First-principles data

monoclinic AgHg2InS4 in Cm, #8 / r²SCAN / calculated band gap: 0.1 eV
tetragonal Ba2TbNbO6 in I4/m, #87 / HSE06 (remark: 4f levels left out) / calculated band gap: 4.6 eV
rhombohedral BiSbSi2Te6 in R3, #146 / HSE06 with spin-orbit coupling / calculated band gap: 0.5 eV
hexagonal AcI3 in P63/mmc, #194 / r2SCAN+rVV10 / calculated band gap: 2.4 eV